First-principles data

indium nickel antimonide (InNiSb) (F4̄3m)
functional: SCAN
D(E) averaged from about 0.2 eV below to about 0.2 eV above E_F: 0.339 states/eV per atom
average band velocity magnitude at E_F: 7.603 10⁵ m/s

Sr₂BaIn intermetallic (P4mm), in the unit cell of Sr₂BaAl
functional: DFT-r2SCAN
D(E) averaged from about 0.2 eV below to about 0.2 eV above E_F: 0.765 states/eV per atom
average band velocity magnitude at E_F: 3.223 10⁵ m/s

Sc₄PAsBi₂ (P2/m), +5.4% [010]/[001] shear strain
functional: DFT (LDA)
D(E) averaged from about 0.2 eV below to about 0.2 eV above E_F: 0.305 states/eV per atom
E(ε) − E(0): 9.517 meV/atom
shear stress: 2.570 GPa

MgPtSn (F-43m)
functional: MS-PBEl
D(E) averaged from about 0.2 eV below to about 0.2 eV above E_F: 0.423 states/eV per atom
average band velocity magnitude at E_F: 9.739 10⁵ m/s

IrCu₂Al intermetallic (P2/m)
functional: LDA (VWN)
D(E) averaged from about 0.2 eV below to about 0.2 eV above E_F: 0.366 states/eV per atom
average band velocity magnitude at E_F: 6.086 10⁵ m/s

Hf₄InGa intermetallic (C2/m)
functional: DFT-r2SCAN
D(E) averaged from about 0.2 eV below to about 0.2 eV above E_F: 0.531 states/eV per atom

LaIr3Rh2 (P6/mmm)
functional: optB88-vdW
D(E) averaged from about 0.2 eV below to about 0.2 eV above E_F: 1.265 states/eV per atom

tantalum titanium nitride (TaTi₂N₃) (R32)
functional: r2SCAN+SOC
D(E) averaged from about 0.2 eV below to about 0.2 eV above E_F: 0.752 states/eV per atom

In4AlAs3Sb2 (R3m), +1.5% biaxial strain in the (0001) plane, other dimensions held
functional: DFT-HSE06
D(E) averaged from about 0.2 eV below to about 0.2 eV above E_F: 0.025 states/eV per atom
E(ε) − E(0): 5.147 meV/atom
direction-averaged in-plane stress σ_ip (positive for tension): 1.779 GPa

Ir₂RhAl₃ intermetallic (Cmmm), (001) biaxial strain, ε_∥ = +2%, ε_⊥ = 0
functional: DFT-r2SCAN
D(E) averaged from about 0.2 eV below to about 0.2 eV above E_F: 0.353 states/eV per atom
E(ε) − E(0): 17.44 meV/atom
direction-averaged in-plane stress σ_ip (positive for tension): 9.778 GPa

Ca₂Cu₂SiGe (P6̄m2)
functional: DFT-HSE06
remark: doubtful: it relaxed to a cell whose proportions differ from the given one's by over 8%
D(E) averaged from about 0.2 eV below to about 0.2 eV above E_F: 0.612 states/eV per atom

tetragonal YC₂, (001) biaxial strain, ε_∥ = +2%, ε_⊥ = 0
functional: SOGGA
D(E) averaged from about 0.2 eV below to about 0.2 eV above E_F: 0.254 states/eV per atom
average band velocity magnitude at E_F: 9.399 10⁵ m/s
E(ε) − E(0): 8.702 meV/atom
direction-averaged in-plane stress σ_ip (positive for tension): 5.113 GPa

W₃Ru intermetallic (Pm3̄n)
functional: LAK
D(E) averaged from about 0.2 eV below to about 0.2 eV above E_F: 0.972 states/eV per atom

Heusler TiCo₂Ge
functional: PBEsol+SOC
D(E) averaged from about 0.2 eV below to about 0.2 eV above E_F: 0.424 states/eV per atom
largest atomic spin magnetic moment: 1.002 μ_B
largest orbital moment magnitude on any atom: 0.030 μ_B

lanthanum gold silicide (LaAuSi₂) (R3̄m), in the unit cell of LaRhSi₂
functional: DFT-HSE06
D(E) averaged from about 0.2 eV below to about 0.2 eV above E_F: 0.117 states/eV per atom

PbSi₄C (Imm2), uniaxially strained by -3.6% along [010], zero transverse strain
functional: DFT-HSE06
D(E) averaged from about 0.2 eV below to about 0.2 eV above E_F: 0.220 states/eV per atom
uniaxial stress (+ tensile, − compressive): -6.631 GPa